Relaxed structures from a DFT study of the etch step *AlF + HF(g) → *AlF-F + H (on 1 O) (HF splitting its H-F bond; once the site has reacted with 1 HF) on bare amorphous Al2O3

They can include metastable forms, forms that only their symmetry keeps from distorting, and reference structures, such as a clean host or a free molecule. Many lattices were held, and may come from another functional. Learned potentials proposed many of the starting structures, and made any amorphous part.

A slab (36 Al, 2 F, 8 H and 57 O atoms), relaxed in r2SCAN+rVV10 with the first 52 atoms held:
103
Lattice="10.3634 0 0 -0.0736 10.699 0 0 0 25" pbc="T T F"
H 0.559 4.656 6
H 9.607 0.713 6.199
H 5.632 10.403 6.731
O 0.467 5.129 6.829
O 9.748 10.666 6.761
H 9.216 6.821 7.071
O 5.081 10.394 7.52
H 5.85 3.325 7.611
H 1.074 0.032 7.696
O 8.667 6.339 7.703
O 9.895 2.857 7.856
O 7.309 9.059 7.923
O 7.394 1.112 8.008
O 5.21 2.731 8.013
O 2.407 3.369 8.13
Al 9.449 4.684 8.081
Al 1.776 5.05 8.104
O 2.843 6.349 8.106
Al 8.641 10.293 8.097
O 1.708 0.529 8.281
Al 1.059 2.227 8.485
Al 5.694 1.061 8.626
O 7.882 4.029 8.639
O 9.609 8.793 8.656
Al 8.473 2.212 8.85
Al 5.698 9.097 8.78
Al 8.071 7.672 8.858
O 3.776 9.044 9.201
Al 3.864 3.176 9.336
O 0.419 4.942 9.326
O 9.387 0.712 9.424
Al 3.141 7.388 9.432
O 4.031 1.361 9.509
O 6.329 7.542 9.528
Al 2.936 10.63 9.5
O 5.972 10.427 9.972
Al 6.879 4.149 10.114
O 0.801 2.328 10.245
O 5.134 4.168 10.174
Al 10.305 8.272 10.16
O 1.593 7.613 10.329
O 9.011 7.104 10.36
O 7.605 2.534 10.503
O 2.728 4.054 10.619
Al 0.226 0.58 10.739
O 4.096 6.629 10.674
Al 0.954 4.024 10.781
O 1.936 10.629 10.955
O 7.274 5.504 11.122
Al 5.875 6.843 11.183
O 9.971 9.604 11.252
Al 4.009 4.947 11.604
Al 5.882 10.104 11.677
Al 8.949 6.033 11.764
Al 8.114 1.809 11.973
O 10.158 4.66 11.985
Al 1.86 7.155 12.051
O 9.79 1.351 12.179
O 6.276 8.392 12.164
O 7.289 0.329 12.429
O 0.136 7.333 12.464
O 5.22 5.938 12.64
O 4.407 10.539 12.575
O 4.554 3.455 12.699
O 2.479 5.62 12.66
Al 2.512 10.364 12.684
O 2.603 8.502 12.926
Al 10.107 8.981 12.904
O 2.307 1.434 13.309
O 7.563 2.73 13.42
O 8.53 5.874 13.49
Al 0.509 1.315 13.626
O 0.789 10.242 13.561
Al 3.462 2.617 13.845
Al 5.903 3.225 13.84
Al 6.917 8.341 13.829
O 8.572 9 13.777
Al 9.971 4.764 13.901
O 0.091 2.989 14.093
Al 7.9 10.614 14.055
Al 4.898 0.043 14.35
Al 5.13 6.028 14.358
O 4.99 1.8 14.531
Al 2.36 5.383 14.462
O 6.375 9.915 14.606
Al 2.859 8.325 14.703
Al 8.836 2.668 14.751
O 0.706 5.772 14.835
O 9.07 0.958 14.862
O 2.98 3.872 14.875
O 6.1 4.626 14.89
O 3.568 6.682 14.908
O 6.467 7.066 14.871
O 3.549 9.85 15.036
Al 7.688 5.646 15.062
O 8.731 4.236 15.368
O 1.31 8.169 15.548
H 1.077 8.938 16.091
O 8.76 6.617 16.168
Al 0.242 6.843 16.385
H 8.426 7.347 16.706
F 1.148 5.88 17.404
F 10.123 8.192 17.387

A slab (36 Al, 2 F, 8 H and 57 O atoms), relaxed in r2SCAN+rVV10 with the first 52 atoms held:
103
Lattice="10.3634 0 0 -0.0736 10.699 0 0 0 25" pbc="T T F"
H 0.559 4.656 6
H 9.607 0.713 6.199
H 5.632 10.403 6.731
O 0.467 5.129 6.829
O 9.748 10.666 6.761
H 9.216 6.821 7.071
O 5.081 10.394 7.52
H 5.85 3.325 7.611
H 1.074 0.032 7.696
O 8.667 6.339 7.703
O 9.895 2.857 7.856
O 7.309 9.059 7.923
O 7.394 1.112 8.008
O 5.21 2.731 8.013
O 2.407 3.369 8.13
Al 9.449 4.684 8.081
Al 1.776 5.05 8.104
O 2.843 6.349 8.106
Al 8.641 10.293 8.097
O 1.708 0.529 8.281
Al 1.059 2.227 8.485
Al 5.694 1.061 8.626
O 7.882 4.029 8.639
O 9.609 8.793 8.656
Al 8.473 2.212 8.85
Al 5.698 9.097 8.78
Al 8.071 7.672 8.858
O 3.776 9.044 9.201
Al 3.864 3.176 9.336
O 0.419 4.942 9.326
O 9.387 0.712 9.424
Al 3.141 7.388 9.432
O 4.031 1.361 9.509
O 6.329 7.542 9.528
Al 2.936 10.63 9.5
O 5.972 10.427 9.972
Al 6.879 4.149 10.114
O 0.801 2.328 10.245
O 5.134 4.168 10.174
Al 10.305 8.272 10.16
O 1.593 7.613 10.329
O 9.011 7.104 10.36
O 7.605 2.534 10.503
O 2.728 4.054 10.619
Al 0.226 0.58 10.739
O 4.096 6.629 10.674
Al 0.954 4.024 10.781
O 1.936 10.629 10.955
O 7.274 5.504 11.122
Al 5.875 6.843 11.183
O 9.971 9.604 11.252
Al 4.009 4.947 11.604
Al 5.884 10.122 11.677
Al 8.959 6.035 11.767
Al 8.141 1.834 12.002
O 10.153 4.627 11.997
Al 1.844 7.187 12.052
O 6.286 8.401 12.138
O 9.811 1.34 12.241
O 7.232 0.39 12.48
O 0.114 7.344 12.482
O 2.464 5.639 12.625
Al 2.506 10.361 12.637
O 4.387 10.512 12.563
O 4.598 3.475 12.663
O 5.208 5.966 12.659
O 2.607 8.514 12.925
Al 10.077 9.008 12.932
O 2.365 1.494 13.144
O 7.59 2.813 13.414
O 8.542 5.848 13.492
O 0.813 10.257 13.494
Al 0.655 1.327 13.697
Al 3.492 2.643 13.776
Al 5.922 3.258 13.829
Al 6.885 8.348 13.805
O 8.517 9.069 13.797
Al 9.926 4.657 13.882
Al 7.756 10.649 14.135
O 0.005 2.906 14.186
Al 4.804 0.06 14.324
Al 2.393 5.405 14.396
Al 5.099 6.068 14.378
O 4.986 1.809 14.498
O 6.226 9.855 14.595
Al 2.627 8.39 14.735
O 3.045 3.909 14.818
O 0.72 5.578 14.841
Al 8.748 2.653 14.868
O 6.085 4.658 14.898
O 3.523 6.753 14.909
O 6.472 7.08 14.88
Al 7.682 5.671 15.048
O 3.283 10.035 14.996
O 8.652 0.986 15.178
H 2.207 0.246 15.404
O 8.704 4.27 15.423
O 1.092 8.165 15.44
F 1.484 0.951 15.526
Al 0.274 6.799 16.074
O 8.809 6.8 16.076
H 8.392 7.528 16.545
F 0.739 6.347 17.599

A slab (36 Al, 2 F, 8 H and 57 O atoms), relaxed in r2SCAN+rVV10 with the first 52 atoms held:
103
Lattice="10.3634 0 0 -0.0736 10.699 0 0 0 25" pbc="T T F"
H 0.559 4.656 6
H 9.607 0.713 6.199
H 5.632 10.403 6.731
O 0.467 5.129 6.829
O 9.748 10.666 6.761
H 9.216 6.821 7.071
O 5.081 10.394 7.52
H 5.85 3.325 7.611
H 1.074 0.032 7.696
O 8.667 6.339 7.703
O 9.895 2.857 7.856
O 7.309 9.059 7.923
O 7.394 1.112 8.008
O 5.21 2.731 8.013
O 2.407 3.369 8.13
Al 9.449 4.684 8.081
Al 1.776 5.05 8.104
O 2.843 6.349 8.106
Al 8.641 10.293 8.097
O 1.708 0.529 8.281
Al 1.059 2.227 8.485
Al 5.694 1.061 8.626
O 7.882 4.029 8.639
O 9.609 8.793 8.656
Al 8.473 2.212 8.85
Al 5.698 9.097 8.78
Al 8.071 7.672 8.858
O 3.776 9.044 9.201
Al 3.864 3.176 9.336
O 0.419 4.942 9.326
O 9.387 0.712 9.424
Al 3.141 7.388 9.432
O 4.031 1.361 9.509
O 6.329 7.542 9.528
Al 2.936 10.63 9.5
O 5.972 10.427 9.972
Al 6.879 4.149 10.114
O 0.801 2.328 10.245
O 5.134 4.168 10.174
Al 10.305 8.272 10.16
O 1.593 7.613 10.329
O 9.011 7.104 10.36
O 7.605 2.534 10.503
O 2.728 4.054 10.619
Al 0.226 0.58 10.739
O 4.096 6.629 10.674
Al 0.954 4.024 10.781
O 1.936 10.629 10.955
O 7.274 5.504 11.122
Al 5.875 6.843 11.183
O 9.971 9.604 11.252
Al 4.009 4.947 11.604
Al 5.859 10.125 11.68
Al 8.951 6.037 11.761
Al 8.097 1.823 11.993
O 10.152 4.647 11.972
Al 1.847 7.171 12.053
O 9.774 1.356 12.173
O 6.245 8.403 12.152
O 7.252 0.356 12.458
O 0.114 7.314 12.472
O 2.474 5.623 12.625
O 4.379 10.537 12.58
O 4.551 3.454 12.69
O 5.215 5.948 12.656
Al 2.484 10.359 12.707
Al 10.09 8.975 12.909
O 2.536 8.505 12.966
O 2.27 1.442 13.313
O 7.557 2.781 13.431
O 8.543 5.835 13.489
Al 0.463 1.306 13.64
O 0.751 10.246 13.57
O 8.532 9 13.739
Al 3.461 2.595 13.828
Al 9.963 4.71 13.843
Al 6.876 8.362 13.812
Al 5.888 3.25 13.853
O 0.049 2.979 14.109
Al 7.876 10.61 14.082
Al 4.857 0.031 14.36
Al 2.426 5.365 14.395
Al 5.125 6.066 14.379
O 4.986 1.795 14.522
O 6.34 9.91 14.616
Al 8.795 2.694 14.795
O 0.757 5.605 14.814
Al 2.678 8.358 14.791
O 9.03 0.985 14.856
O 3.032 3.869 14.866
O 6.101 4.657 14.903
O 3.537 6.708 14.911
O 6.489 7.083 14.877
O 3.476 9.865 15.022
Al 7.708 5.681 15.069
O 8.727 4.269 15.435
O 1.148 8.131 15.59
Al 0.307 6.699 16.141
O 8.853 6.778 16.091
H 0.133 9.073 16.094
H 8.58 7.68 16.322
F 9.63 9.391 16.478
F 0.815 6.133 17.606

A slab (36 Al, 2 F, 8 H and 57 O atoms), relaxed in r2SCAN+rVV10 with the first 52 atoms held:
103
Lattice="10.3634 0 0 -0.0736 10.699 0 0 0 25" pbc="T T F"
H 0.559 4.656 6
H 9.607 0.713 6.199
H 5.632 10.403 6.731
O 0.467 5.129 6.829
O 9.748 10.666 6.761
H 9.216 6.821 7.071
O 5.081 10.394 7.52
H 5.85 3.325 7.611
H 1.074 0.032 7.696
O 8.667 6.339 7.703
O 9.895 2.857 7.856
O 7.309 9.059 7.923
O 7.394 1.112 8.008
O 5.21 2.731 8.013
O 2.407 3.369 8.13
Al 9.449 4.684 8.081
Al 1.776 5.05 8.104
O 2.843 6.349 8.106
Al 8.641 10.293 8.097
O 1.708 0.529 8.281
Al 1.059 2.227 8.485
Al 5.694 1.061 8.626
O 7.882 4.029 8.639
O 9.609 8.793 8.656
Al 8.473 2.212 8.85
Al 5.698 9.097 8.78
Al 8.071 7.672 8.858
O 3.776 9.044 9.201
Al 3.864 3.176 9.336
O 0.419 4.942 9.326
O 9.387 0.712 9.424
Al 3.141 7.388 9.432
O 4.031 1.361 9.509
O 6.329 7.542 9.528
Al 2.936 10.63 9.5
O 5.972 10.427 9.972
Al 6.879 4.149 10.114
O 0.801 2.328 10.245
O 5.134 4.168 10.174
Al 10.305 8.272 10.16
O 1.593 7.613 10.329
O 9.011 7.104 10.36
O 7.605 2.534 10.503
O 2.728 4.054 10.619
Al 0.226 0.58 10.739
O 4.096 6.629 10.674
Al 0.954 4.024 10.781
O 1.936 10.629 10.955
O 7.274 5.504 11.122
Al 5.875 6.843 11.183
O 9.971 9.604 11.252
Al 4.009 4.947 11.604
Al 5.883 10.119 11.675
Al 8.958 6.044 11.763
Al 8.137 1.832 11.987
O 10.146 4.636 11.981
Al 1.842 7.171 12.049
O 6.3 8.401 12.145
O 9.797 1.332 12.243
O 7.249 0.385 12.463
O 0.105 7.324 12.47
O 2.458 5.62 12.63
O 4.401 10.539 12.55
O 4.57 3.476 12.684
O 5.21 5.962 12.653
Al 2.521 10.343 12.667
O 2.597 8.496 12.906
Al 10.111 8.994 12.933
O 2.364 1.476 13.247
O 7.564 2.784 13.417
O 8.536 5.848 13.491
O 0.821 10.264 13.468
Al 0.646 1.334 13.675
Al 3.499 2.629 13.83
Al 5.902 3.262 13.833
Al 6.907 8.361 13.813
O 8.551 9.086 13.804
Al 9.929 4.681 13.857
O 10.308 2.929 14.122
Al 7.778 10.658 14.105
Al 4.831 0.041 14.331
Al 2.391 5.386 14.406
Al 5.096 6.083 14.371
O 5.009 1.806 14.51
O 6.282 9.877 14.594
Al 2.648 8.382 14.734
Al 8.707 2.703 14.837
O 0.714 5.562 14.848
O 3.01 3.883 14.859
O 6.079 4.666 14.89
O 3.516 6.72 14.911
O 6.47 7.09 14.873
Al 7.672 5.684 15.048
O 3.434 9.897 14.975
O 8.614 1.012 15.24
O 8.68 4.284 15.446
O 1.073 8.152 15.368
H 9.911 0.806 15.638
F 0.579 0.929 15.577
Al 0.269 6.81 16.053
O 8.804 6.815 16.063
H 8.39 7.473 16.628
F 0.716 6.398 17.595

A slab (36 Al, 2 F, 8 H and 57 O atoms), relaxed in r2SCAN+rVV10 with the first 52 atoms held:
103
Lattice="10.3634 0 0 -0.0736 10.699 0 0 0 25" pbc="T T F"
H 0.559 4.656 6
H 9.607 0.713 6.199
H 5.632 10.403 6.731
O 0.467 5.129 6.829
O 9.748 10.666 6.761
H 9.216 6.821 7.071
O 5.081 10.394 7.52
H 5.85 3.325 7.611
H 1.074 0.032 7.696
O 8.667 6.339 7.703
O 9.895 2.857 7.856
O 7.309 9.059 7.923
O 7.394 1.112 8.008
O 5.21 2.731 8.013
O 2.407 3.369 8.13
Al 9.449 4.684 8.081
Al 1.776 5.05 8.104
O 2.843 6.349 8.106
Al 8.641 10.293 8.097
O 1.708 0.529 8.281
Al 1.059 2.227 8.485
Al 5.694 1.061 8.626
O 7.882 4.029 8.639
O 9.609 8.793 8.656
Al 8.473 2.212 8.85
Al 5.698 9.097 8.78
Al 8.071 7.672 8.858
O 3.776 9.044 9.201
Al 3.864 3.176 9.336
O 0.419 4.942 9.326
O 9.387 0.712 9.424
Al 3.141 7.388 9.432
O 4.031 1.361 9.509
O 6.329 7.542 9.528
Al 2.936 10.63 9.5
O 5.972 10.427 9.972
Al 6.879 4.149 10.114
O 0.801 2.328 10.245
O 5.134 4.168 10.174
Al 10.305 8.272 10.16
O 1.593 7.613 10.329
O 9.011 7.104 10.36
O 7.605 2.534 10.503
O 2.728 4.054 10.619
Al 0.226 0.58 10.739
O 4.096 6.629 10.674
Al 0.954 4.024 10.781
O 1.936 10.629 10.955
O 7.274 5.504 11.122
Al 5.875 6.843 11.183
O 9.971 9.604 11.252
Al 4.009 4.947 11.604
Al 5.888 10.113 11.677
Al 8.964 6.045 11.776
Al 8.097 1.83 11.996
O 10.147 4.613 12.007
Al 1.828 7.173 12.043
O 6.286 8.393 12.144
O 9.779 1.381 12.173
O 7.251 0.368 12.479
O 0.098 7.328 12.471
O 4.4 10.545 12.539
O 2.45 5.628 12.623
O 4.579 3.473 12.681
O 5.203 5.954 12.652
Al 2.526 10.365 12.687
O 2.546 8.522 12.896
Al 10.11 9.004 12.951
O 2.343 1.507 13.208
O 7.584 2.807 13.411
Al 0.597 1.383 13.512
O 8.543 5.851 13.507
O 0.771 10.33 13.536
Al 3.5 2.635 13.818
Al 5.916 3.251 13.832
Al 6.897 8.338 13.816
O 8.538 9.045 13.785
Al 9.902 4.641 13.889
Al 7.786 10.619 14.138
O -0.003 2.881 14.201
Al 4.84 0.039 14.319
Al 2.379 5.389 14.393
Al 5.087 6.061 14.37
O 4.999 1.802 14.504
O 6.264 9.849 14.59
Al 2.648 8.383 14.713
O 3.012 3.893 14.848
Al 8.727 2.631 14.875
O 6.069 4.648 14.9
O 0.705 5.548 14.855
O 3.505 6.727 14.898
O 6.451 7.064 14.862
O 3.391 9.93 14.917
Al 7.661 5.667 15.053
O 8.65 0.972 15.186
O 1.064 8.157 15.325
O 8.682 4.247 15.418
Al 0.208 6.841 15.974
O 8.768 6.797 16.08
H 8.501 6.962 17.007
F 0.622 6.49 17.584
H 9.751 6.698 18.531
F 8.845 6.91 18.749
